DFT results

Calculations on orthorhombic Ti4Zr4CdPb7O24 (No. 42) with r²SCANh yield a magnetic moment of 0.0 μB/atom.